Compound; System; Theory; Remark; Result
δ-ZnCl2(100); ligand transfer Cl* + HCOOH → HCOO* + HCl, which hands HCOO to a top Zn atom (originally bonded to 4 Cl), 1.82 nm² cell; r2SCAN+rVV10; -; "oxygen-zinc distance in the transition-state geometry, for the bond that forms 1.93 angstrom; hydrogen-chlorine distance in the transition-state geometry, for the bond that forms 1.39 angstrom; r(H-O) at the TS, bond broken 1.47 angstrom; r‡(Cl-Zn), shorter of two cleaved bonds 2.53 angstrom; Cl–Zn distance at the saddle point, longer of two bonds broken by the reaction 5.21 angstrom; lower bound on the imaginary frequency of the transition state 265 cm⁻¹"
non-crystalline In-Zn oxide of metal composition In:Zn = 1:3; "O vacancy (charge +1; the missing O was bonded to 2 In and 2 Zn; nearest metals In at 2.0 Å, Zn at 2.4 Å, In at 2.5 Å, Zn at 2.7 Å and Zn at 2.8 Å)"; HSE06; "not checked against measurements; a learned potential made the glass; it may ionize in a larger cell"; ΔE vs. the mean of the q+1 and q−1 charge states (state q never stable if ΔE > 0) 0.94 eV
gas-phase dissociative electron attachment e⁻ + BH2(OtBu) → BH(OtBu) + H⁻; -; r2SCAN-D4//ωB97X-D3(BJ); not checked against measurements; reaction threshold energy from thermochemistry at 0 K 3.48 eV
amorphous indium gallium zinc oxide with an atomic ratio of In:Ga:Zn = 1:4:1; O atom (bonded to 1 In and 2 Ga at 1.86 to 2.06 Å), sample 2, generated by quenching, no defect introduced; LAK on r2SCAN geometries; "such values missed their lab check; a learned potential made the glass"; C_Q (e²qQ/h) of ¹⁷O 5.37 MHz
isolated neutral F–Al atom pair; lowest-energy electronic solution found, head-on encounter, energy as ECM; scalar-relativistic LDA; not checked against measurements; "turning-point distance for a collision energy of 1 eV 1.172 angstrom; turning-point distance for a collision energy of 3 eV 1.142 angstrom; turning-point distance for a collision energy of 10 eV 1.065 angstrom; turning-point distance for a collision energy of 30 eV 0.939 angstrom; turning-point distance for a collision energy of 100 eV 0.739 angstrom; turning-point distance for a collision energy of 300 eV 0.503 angstrom"
exit-channel complex of the protolysis WF6(g) + H2O2(g) → W(OOH)F5(g) + HF(g); S = 0; PW6B95-D3(BJ)//ωB97X-D3(BJ); not checked against measurements; relative enthalpy ΔH at 298 K (isolated reactants taken as zero) -17.6 kJ/mol
wurtzite-structure GaN containing 16.7 at.% magnesium and 8.33 at.% niobium relative to total cations; stress-free, one Ga36Mg8Nb4N48 SQS, homogeneous ferroelectric reversal along the path through the layered-hexagonal nonpolar reference; r2SCAN+rVV10; "this method missed its lab check; real films switch at far lower fields"; "Ec,int from the path's maximum slope, forward direction 31.8 MV/cm; intrinsic coercive field from the maximum slope of the switching path, backward 30.2 MV/cm"
bare Co(0001); "reaction HfCl4 → HfCl3* + Cl* at a full inhibitor layer of acetylacetone (enol) (bound by Hacac → C5H7O2* + ½ H2; 2.7 per nm²), 1.47 nm² cell"; optB88-vdW//r2SCAN+rVV10; "not checked against measurements; the inhibitors move aside, over an unknown barrier"; reaction energy with the products still adsorbed, referenced to the separated reactants -1.02 eV
H2 on a free-standing MoS2 monolayer; adsorbed without dissociation, 0.72/nm²; r2SCAN+rVV10; -; "closest-contact distance between adsorbate H and surface S atoms not bonded to each other 3.20 angstrom; largest change in d(H–H) from the free to the adsorbed molecule 0.001 angstrom"
amorphous indium gallium zinc oxide with an atomic ratio of In:Ga:Zn = 1:1:4; Ga atom (bonded to 4 O at 1.82 to 1.93 Å), sample 3, generated by quenching, no defect introduced; r2SCAN with semicore states; "such values missed their lab check; a learned potential made the glass"; ⁷¹Ga NMR quadrupolar coupling parameter C_Q 14.3 MHz
amorphous GeS2 network; one H2 molecule, static geometry at the minimum-energy site of one simulation cell, centre 3.26 Å from the closest atom of the guest-free glass, closest contact H···S = 3.18 Å; r2SCAN+rVV10; a learned potential made the glass; "overall charge on the molecule by Bader partitioning -0.01 e; guest molecule bond length 0.746 angstrom; maximum displacement magnitude among the glass matrix atoms 0.03 angstrom; glass strain energy 0.00 eV"
clean NiSi(010) (Pnma setting, b the shortest axis); "F atom (bonded to Mo; 3.0 Å above the adsorbate-free surface's top heavy atom) of intact adsorbed MoF6, adsorbed at an areal density of 0.89/nm²"; r2SCAN on r2SCAN+rVV10 geometries; "the thin slab distorts; the surface is metastable, as it has a lower form; partly dissociated, with a bond stretched by over 18%; at best metastable, as a reacted form is lower"; "ground-state q_Bader(F) -0.62 e; final-state Bader charge of F, including the core-hole charge 0.02 e; Bader electrons gained by the adsorbate upon core-hole creation (overestimates the charge transfer) 0.74"